Computed values

InSc₂YN₄ (Pmmm, #47)
functional: DFT-r2SCAN
average volume per atom: 12.6 Å³ per atom